Compound & Symmetry & Case & Method & Remark & Result \\
\hline
Hf$_{4}$TiSSe$_{9}$ & P3m1, No. 156 & - & HSE06 & doubtful: it includes the strain energy of another functional's geometry & E$_{f}$ -1.5 eV/atom \\
RbLiH2Br2Cl2 & C2 & +2.4% uniaxial strain along [010] & r2SCAN & - & computed direct gap E$_{g}$,dir 5.231 eV \\
V2Al & Cmcm & - & TM & - & cell volume per atom 14 Å³/atom \\
Zn$_{3}$HfRh$_{8}$ & P3m1, No. 156 & - & PBEsol & without LO-TO splitting & highest phonon wavenumber at q = 0 (without LO–TO splitting) 359 cm⁻¹ \\
CsMnVF$_{6}$ & P312, No. 149 & - & HSE06 & - & maximum site-projected spin moment 4.644 μ_B \\
CoN & F-43m & - & r2SCAN & - & mean density of states in a window of roughly ±0.2 eV centred on E$_{F}$ 0.718 states/eV per atom; avg. Fermi velocity v$_{F}$ 5.001 10⁵ m/s \\
AlGa$_{3}$Sn$_{4}$Se$_{4}$ & Pm, No. 6 & in the AlGa$_{3}$Sn$_{4}$Te$_{4}$ lattice & LDA & - & mean density of states in a window of roughly ±0.4 eV centred on E$_{F}$ 0.180 states/eV per atom \\
Mn$_{2}$FeCo$_{4}$Ni$_{5}$ & Pmm2, No. 25 & - & MACE-MPA-0 (machine-learned potential) & - & K$_{0}$ 179 GPa \\
Mg$_{2}$HgSe$_{2}$Te & Cm, No. 8 & - & HSE06 & - & computed band gap 1.9 eV \\
C$_{2}$N$_{2}$Te$_{3}$ & Pnma, No. 62 & (100)-plane biaxial strain: +1.2% & r2SCAN+D3(BJ) & - & distance from tellurium to the furthest atom in its first coordination sphere 2.733 Å; ε$_{zz}$ (z normal to the (100) plane) -0.867 % \\
Sn$_{2}$ZnBi$_{2}$ & I4/mmm, No. 139 & - & r2SCAN & - & cell volume per atom 29 Å³/atom \\
Hg$_{2}$Zn$_{3}$S$_{4}$Se & I$\bar{4}$m2, No. 119 & - & PET-MAD-S 1.6 (machine-learned potential) & - & cell volume per atom 23 Å³/atom \\
Ta3NbCo8Ga4 & Pm-3m & spins alternating (001) planes & r2SCAN & doubtful: the cells may differ in a second way, such as a distortion that only some of them made, so their differences needn't come from the stated change & mean density of states in a window of roughly ±0.4 eV centred on E$_{F}$ 0.454 states/eV per atom \\
Sc$_{4}$Pd$_{3}$ & R$\bar{3}$m, No. 166 & - & r2SCAN & - & E$_{f}$ -0.8 eV/atom \\
TiWAl$_{10}$ & P312, No. 149 & - & rVV10 & doubtful & magnetization M 0.0 μB per atom \\
Ba2SrZr2HfO9 & P-3m1 & - & mTASK & - & electron band mass 0.53 m0 \\
RuAsS & P2$_{1}$, No. 4 & - & PBEsol & - & direction-averaged hole mass m$_{h}$ (harmonic mean) 0.959 m0 \\
MoFe2B4 & Immm & +1% biaxial strain in the (001) plane & r2SCAN & - & magnetization M 0.4 μB per atom \\
Ti$_{4}$NiAg & P4/mmm, No. 123 & - & HSEsol & - & cell volume per atom 15 Å³/atom \\
Cu$_{2}$O & Imma, No. 74 & (010)-plane biaxial strain: +0.5% & PBEsol & - & mean density of states in a window of roughly ±0.2 eV centred on E$_{F}$ 0.137 states/eV per atom; energy difference ΔE with respect to the unstrained lattice 0.043 meV/atom; average in-plane stress (σ$_{xx}$ + σ$_{yy}$)/2 (tensile > 0) 0.412 GPa \\
Co$_{5}$In$_{2}$Ni & R3m, No. 160 & +2% biaxial strain parallel to (10$\bar{1}$0), zero out-of-plane strain & HSE06 & doubtful: the cells may be in different spin or electronic states, so their differences needn't come from the stated change & mean density of states in a window of roughly ±0.2 eV centred on E$_{F}$ 0.199 states/eV per atom; DOS spin polarization near E$_{F}$ 11.43 %; maximum site-projected spin moment 2.359 μ_B \\
Ir$_{3}$RuS$_{8}$ & R$\bar{3}$, No. 148 & - & SevenNet-0 (machine-learned potential) & - & elastic stiffness coefficient c$_{44}$ 18.71 GPa; ν (Hill average) 0.428; polycrystalline longitudinal elastic wave velocity v$_{l}$ 4.475 km s⁻¹; v$_{t}$ (polycrystal) 1.584 km s⁻¹; Debye temperature from elastic wave velocities 214.6 K \\
Ca$_{2}$Hg$_{3}$Cu$_{2}$ & C2/m, No. 12 & - & PET-OMat-S (machine-learned potential) & without LO-TO splitting & highest phonon wavenumber at q = 0 (without LO–TO splitting) 167 cm⁻¹ \\
Ga5N2P2As & F222 & - & PBEsol & doubtful: it relaxed to a cell whose proportions differ from the given one's by over 8% & cell volume per atom 17 Å³/atom \\
Zr$_{2}$WGe$_{6}$ & C222, No. 21 & - & PBEsol & - & K$_{0}$ 143 GPa \\
CsKSn$_{2}$As$_{2}$ & P3m1, No. 156 & - & PET-OMat-S+D3(BJ) (machine-learned potential) & - & K$_{0}$ 27 GPa \\
L12 PdCu3 & Pm-3m & -2% uniaxial strain along [111] & MS2 & - & mean density of states in a window of roughly ±0.2 eV centred on E$_{F}$ 0.368 states/eV per atom; avg. Fermi velocity v$_{F}$ 6.874 10⁵ m/s \\
W2IrRh3Al2 & Cmmm & - & HSE06 & - & mean density of states in a window of roughly ±0.4 eV centred on E$_{F}$ 0.221 states/eV per atom \\
LiBaYICl5 & P1 & - & LDA & doubtful & direction-averaged hole mass m$_{h}$ (harmonic mean) 3.917 m0 \\
H-type La$_{2}$Si$_{2}$O$_{7}$ & P$\bar{1}$, No. 2 & uniaxial strain ∥ [010]: -0.75% & r2SCAN & - & low-frequency dielectric constant 14 \\
Mn$_{2}$Ir$_{4}$InAl & P4/mmm, No. 123 & - & PBEsol & - & mean density of states in a window of roughly ±0.2 eV centred on E$_{F}$ 0.570 states/eV per atom; DOS spin polarization near E$_{F}$ 90.88 %; maximum site-projected spin moment 3.657 μ_B; local orbital moment on the most magnetic species 0.100 μ_B; Voigt–Reuss–Hill shear modulus 85.61 GPa; isotropic Young's modulus in the Voigt–Reuss–Hill (VRH) scheme 229.0 GPa \\
LaPdCuZn & R3m, No. 160 & (0001)-plane biaxial strain: -1.5% & HSE06 & - & cell volume per atom 20 Å³/atom \\